Calculated properties

Q: What does a mean-field microkinetic model on RPBE//rev-vdW-DF2 (worse than guessing on published processes) give for thermal ALD of ScSi on Sc/Si-terminated ScSi(010) (axes c < a < b) from Sc(N(CH3)2)3, then Si2H6 (doses: 10 Pa for 2 s then 100 Pa for 10 s, with 5 s purges) (remark: this model missed its lab check; the model has no silicide that is richer in Si; growth from the precursor alone may be false; the model has no sink for the precursor's carbon, so any that stays limits growth; saturation is unsure, as dense layers rebuild the surface; no growth of ScSi, with solid SiC favoured; that may be false, as this functional puts deposition too far uphill)?
A: The net areal density of Sc atoms added per cycle at 100 °C is 0.00 atoms/nm².